Simulation summary

Q: What does r2SCAN meta-GGA give for Hf2 Mn7 (C2/m, #12)?
A: The total spin moment M$_{spin}$ with spin–orbit coupling (SOC) is 1.87 μB per formula unit.

Q: What does r2SCAN meta-GGA give for Cr1 Mo2 V1 (Fm$\bar{3}$m, #225)?
A: The absorption cross section per unit volume of a small sphere in water from 400 to 700 nm is 9.0 μm²/μm³ and the absorption cross section per unit volume of a small sphere in water from 700 to 1350 nm is 3.7 μm²/μm³.

Q: What does r2SCAN meta-GGA give for Al3 Ni1 Si2 Zr3 (P$\bar{6}$2m, #189)?
A: The bulk modulus is 139 GPa.

Task: estimate the r2SCAN meta-GGA result for K2Cu(SeO4)2 (P-1).
Answer: volume magnetization μ$_{0M}$ 0.050 T

Q: What does r2SCAN meta-GGA give for Ga1 Ir1 Mg3 (Pmmn, #59)?
A: The absorption cross section per unit volume of a small sphere in water from 400 to 700 nm is 19 μm²/μm³ and the absorption cross section per unit volume of a small sphere in water from 700 to 1350 nm is 7.2 μm²/μm³.

Task: estimate the r2SCAN meta-GGA result for Cr2 Ir1 Rh1 (Pmm2, #25).
Answer: ω$_p$ 3.97 eV, Fermi-surface rms average of v$_F$ 3.39 ×10⁵ m/s, product of electrical resistivity ρ and carrier mean free path λ 11.6 ×10⁻¹⁶ Ω m², lowest Drude plasma frequency 2.93 eV, maximum Drude plasma frequency 4.45 eV and best-axis ρλ 9.63 ×10⁻¹⁶ Ω m²

Q: What does r²SCAN shifted to the HSE06 gap give for orthorhombic CdSnO$_3$?
A: The long-wavelength index of refraction is 2.04, the ion-clamped dielectric constant is 4.17, the index of refraction at 589 nm is 2.10, the static electronic birefringence is 0.009, the birefringence Δn at 589 nm is 0.005 and the lowest photon energy with direct absorption coefficient α$_{dir}$ ≥ 1 μm⁻¹ is 3.28 eV.

Task: estimate the r2SCAN meta-GGA result for In1 Mg3 (Pmmm, #47).
Answer: EFG tensor eigenvalue V$_{zz}$ for In 7.13 ×10²¹ V/m², EFG asymmetry (In) 0.08, size of the In NMR quadrupolar coupling C$_Q$ 133 MHz and In NQR frequency ν$_{NQR}$ (highest line) 22.2 MHz

Q: What does r2SCAN meta-GGA give for Eu1 H9 Re1 (P6$_3$/mmc, #194)?
A: The E$_{form}$ is -0.3 eV/atom.

Q: What does r²SCAN shifted to the HSE06 gap give for TlAgSe (Pnma)?
A: The calculated absorption edge offset above E$_g$ is 0.29 eV, the lowest photon energy with direct absorption coefficient α$_{dir}$ ≥ 10 μm⁻¹ is 1.80 eV, the absorption coefficient at 589 nm from direct transitions is 20 per μm and the ideal solar cell efficiency for a 0.5 μm thick absorber with direct absorption only is 26.0 %.

Task: estimate the r2SCAN meta-GGA result for Ba3 O9 Rh2 Ru1 (R3m, #160).
Answer: 2p orbital population per O atom (occupied states) 5.0 and centroid of the occupied O 2p PDOS (E$_{VBM}$ = 0) -3.58 eV

Q: What does r2SCAN meta-GGA give for C3 Ni1 Zr4 (P6$_3$/mmc, #194)?
A: The bare Drude plasma energy is 2.50 eV, the minimum unscreened ħω_p over polarizations is 1.93 eV, the lowest-energy plasmon is 16.31 eV, the −ε′/ε″ (633 nm) is 0.02, the solar energy absorption of an opaque layer is 46 % and the visible light transmission (VLT) through a 10 nm film is 25 %.